Calculated properties

With PET-OMat-S (machine-learned potential), we obtain for tetragonal TaMoRu3Co3 intermetallic (#115) a volume per atom of 13.2 Å^3/atom.

Calculations on hexagonal scandium cobalt gallium germanide Sc3CoGa3Ge2 (#189) (+1.5% uniaxial strain along [1-100], other dimensions held) with LDA yield a N(E) within ~0.2 eV of E_F of 0.343 states/eV per atom.

With r²SCAN, we obtain for Nb5Pt2 (I4/mmm) a calculated density of 11.68 g/cm^3, a mean NN distance of 2.765 Å, a cell parameter a of 3.345 Å, a lattice parameter c of 21.72 Å and an average nearest-neighbor distance at the 14-coordinate Pt site of 2.975 Å.

Calculations on monoclinic VSn2TaTe7Se (#6) (at 2 GPa) with r2SCAN+D3(BJ) yield a volume per atom of 27.2 Å^3/atom.

Calculations on Ti2NbMoS8 (Pmm2) (-1% uniaxial strain along [100]) with rev-vdW-DF2 yield a N(E) within ~0.4 eV of E_F of 0.490 states/eV per atom, a total energy per atom referenced to zero strain of 1.073 meV atom⁻¹ and a stress along the uniaxial loading direction (positive for tension) of -1.623 GPa.

Calculations on trigonal CoPdSn2 intermetallic (#164) with PET-OMat-S (machine-learned potential) (remark: without LO-TO splitting) yield a highest phonon wavenumber at q = 0 (without LO–TO splitting) of 218 cm^-1.

With GGA-PBEsol, we obtain for Laves phase KBi2 a volume per atom of 34.7 Å^3/atom.

Calculations on orthorhombic lead sulfide PbS (#63) (at 6 GPa) with HSE06+BSE yield a median ħω of optical transitions of 3.172 eV.

With LDA, we obtain for tetragonal ZnScBi intermetallic (#129) a ΔE_f of -0.34 eV atom⁻¹.

With GGA-PBEsol, we obtain for cubic ordered HgS0.25Te0.75 (#215) (-1.5% biaxial strain in the (001) plane) a total energy per atom referenced to zero strain of 1.706 meV atom⁻¹ and a mean in-plane stress σ_∥ (positive = tensile) of -0.590 GPa.

With MACE-MPA-0 (machine-learned potential), we obtain for AgVS2 (P63/mmc) a volume per atom of 17.4 Å^3/atom.

With TASK, we obtain for hexagonal rubidium potassium lithium antimonide RbKLiSb (#187) an effective mass of electrons of 0.29 mₑ.